Calculated properties

When NiAs-type niobium(II) sulfide (+1% strain applied along the [1-100] axis) is calculated with hybrid DFT (HSE06), the lowest optical phonon at the zone centre (negative if imaginary) is 149.7 cm⁻¹.

We ran DFT (r2SCAN) on Ra2SrS3 (Immm, orthorhombic) and found that its lowest optical phonon at the zone centre (negative if imaginary) is 58.51 cm⁻¹.

We ran DFT (r2SCAN) on MgNiCuZn (F-43m) (at 7.5 GPa) and found that its lowest optical phonon at the zone centre (negative if imaginary) is 162.6 cm⁻¹.

We ran hybrid DFT (HSE06) on CsHO (Cmc21, orthorhombic) (+3% equibiaxial strain in (001)) and found that its lowest optical phonon at the zone centre (negative if imaginary) is 40.11 cm⁻¹.

We ran DFT (r2SCAN) on Ag4TiTe4 (I-42m, tetragonal) (-4.5% equibiaxial strain in (110)) and found that its lowest optical phonon at the zone centre (negative if imaginary) is 18.62 cm⁻¹, its mean electronic relative permittivity is 9.849 and its long-wavelength refractive index (mean over directions) is 3.138.

When Zr3SSe5 (P3m1, trigonal) (+1% equibiaxial strain in (0001)) is calculated with rVV10, the lowest optical phonon at the zone centre (negative if imaginary) is 21.21 cm⁻¹.

When InAl3P4 (Amm2, orthorhombic) is calculated with DFT (r2SCAN), the lowest optical phonon at the zone centre (negative if imaginary) is 73.65 cm⁻¹, the mean lattice thermal conductivity at 300 K is 37.58 W/(m K) and the mean lattice thermal conductivity at 300 K with a single isotope of each element is 37.67 W/(m K).

We ran GFN1-xTB (tight binding) on CaF2-type nickel disilicide (+2.4% equibiaxial strain in (111)) and found that its lowest optical phonon at the zone centre (negative if imaginary) is 150.4 cm⁻¹.